{"compound": "silicon", "system": "C–N defect pair (Cᵢ–Nᵢ), charge -1, atom: Si with 1 N at 1.74 Å, 1 C at 1.80 Å and 3 Si at 2.31 to 2.45 Å, 1.7 Å from the defect", "method": "r2SCAN ΔSCF", "remark": "such values missed their lab check; one k-point can split like atoms by about 0.3 eV; the frozen core may make Si's shifts 10 to 20% too large", "Si 2p XPS chemical shift relative to the defect-free host [eV]": -0.14, "Si 2p initial-state CLS vs. defect-free bulk [eV]": -0.49, "final-state relaxation contribution to the Si 2p BE shift from the perfect-lattice value [eV]": 0.35}
{"compound": "SiO2 on the polar faces of 4H-SiC", "system": "Si atom (bonded to 1 H at 1.48 Å and 3 C at 1.86 to 1.88 Å; bonded to the added H; 0.9 Å into the 4H-SiC from the interface at the Si face (0001) of 4H-SiC) at interstitial H (charge 0; spin moment 1 μB; 0.6 Å into the amorphous SiO2 from the interface at the Si face (0001) of 4H-SiC) in a stack", "method": "PBEsol ΔSCF on HSE06 geometries", "remark": "atoms' shifts narrowly missed their lab check; one small model of the interface; the mean of any spin-split line; the frozen core made Si's shifts 12% too large in test molecules", "change in the same atom's Si 2p binding energy on introducing the defect [eV]": -0.25}
{"compound": "HfO₂/SiO₂ gate stack on Si(110)", "system": "mean line of the regular Si atoms inside the amorphous SiO2 on the channel's lower face in a stack", "method": "r2SCAN ΔSCF on HSE06 geometries", "remark": "one small model of the interface; the frozen core made Si's shifts 12% too large in test molecules; includes this model's interface dipole", "EB − ⟨EB⟩ for Si 2p (average taken inside the Si layer) [eV]": 3.40}
{"compound": "SiO₂ on (001) silicon under 1.5% in-plane biaxial compression", "system": "Si atom (bonded to 4 O at 1.59 to 1.63 Å; 5.4 Å into the amorphous SiO2 from the interface) in a stack", "method": "PBEsol ΔSCF on HSE06 geometries", "remark": "atoms' shifts narrowly missed their lab check; one small model of the interface; the frozen core made Si's shifts 12% too large in test molecules; includes this model's interface dipole", "EB − ⟨EB⟩ for Si 2p (average taken inside the Si layer) [eV]": 4.04, "Si 2p XPS shift (initial-state part, referenced to the average peak position inside the Si) [eV]": 1.68, "ΔBE(Si 2p) from final-state screening (vs. silicon interior average) [eV]": 2.36}
{"compound": "Si3N4 on the polar faces of Al0.25Ga0.75N", "system": "Si atom (bonded to 3 N at 1.81 to 1.83 Å and 1 Si at 2.44 Å; 1.8 Å from the defect's centre; 1.2 Å into the amorphous Si3N4 from the interface at the N face (000-1) of Al0.25Ga0.75N) at an N vacancy (charge -1; 1.8 Å into the amorphous Si3N4 from the interface at the N face (000-1) of Al0.25Ga0.75N) in a stack", "method": "PBEsol ΔSCF on HSE06 geometries", "remark": "atoms' shifts narrowly missed their lab check; one small model of the interface; the frozen core made Si's shifts 12% too large in test molecules", "core-level shift (CLS) of Si 2p from its mean binding energy inside the pristine (defect-free) amorphous Si₃N₄ [eV]": -0.80, "silicon 2p chemical shift excluding final-state screening, referred to the average photoemission line inside the amorphous Si₃N₄ film without the defect [eV]": -0.33, "Si 2p binding energy shift arising from final-state effects, relative to the average line inside the amorphous Si₃N₄ in the absence of the defect [eV]": -0.47}
{"compound": "α-quartz silica", "space_group": "P3₂21, trigonal", "system": "Ge–vacancy defect pair (Ge_Si–V_Si), charge 0, atom: Si with 4 O at 1.62 to 1.65 Å, 3.6 Å from the defect", "method": "PBEsol ΔSCF on r2SCAN geometries", "remark": "such values missed their lab check; the frozen core may make Si's shifts 10 to 20% too large", "Si 2p XPS chemical shift relative to the defect-free host [eV]": 0.32}
{"compound": "4H-silicon carbide", "system": "Ta at an interstitial site (Taᵢ), 4H polytype, charge +3, atom: Si with 3 C at 1.76 to 1.92 Å, 1 Ta at 2.27 Å and 1 Si at 2.62 Å, 2.3 Å from the defect", "method": "HSE06 ΔSCF on r2SCAN geometries", "remark": "such values missed their lab check; the frozen core may make Si's shifts 10 to 20% too large", "ΔEB(Si 2p) relative to the same site in the perfect lattice [eV]": 0.97, "Si 2p core-level shift with respect to the site-averaged pristine bulk value [eV]": 0.98}
{"compound": "SiO₂/GaN (polar faces)", "system": "Si atom (bonded to 3 O at 1.63 to 1.65 Å; 1.4 Å from the defect's centre; 3.6 Å into the amorphous SiO2 from the interface at the Ga face (0001) of GaN) at an O vacancy (charge 0; 3.6 Å into the amorphous SiO2 from the interface at the Ga face (0001) of GaN) in a stack", "method": "r2SCAN ΔSCF on HSE06 geometries", "remark": "atoms' shifts narrowly missed their lab check; one small model of the interface; the frozen core made Si's shifts 12% too large in test molecules", "core-level shift (CLS) of Si 2p from its mean binding energy inside the pristine (defect-free) amorphous SiO₂ [eV]": -0.90}